Computed values

* polar orthorhombic (Pca21) Hf0.5Zr0.5O2 with Ba on 3.12% of the cation sites and compensating vacancies on 1.56% of the O sites, (111) film at +1% biaxial strain, one quasi-random Zr16Hf15BaO63 cell: r2SCAN+rVV10 mean polar shift of the anions from ideal fluorite positions 0.280 Å
* polar orthorhombic ZrO<sub>2</sub> (space group 29) with cation-site La at 6.25% and compensating O vacancies on 1.56% of the O sublattice, (111)-oriented film at -3% biaxial strain, single Zr<sub>30</sub>La<sub>2</sub>O<sub>63</sub> special quasirandom structure: r2SCAN+rVV10 mean polar shift of the anions from ideal fluorite positions 0.264 Å, mean biaxial stress (tension positive) -11.1 GPa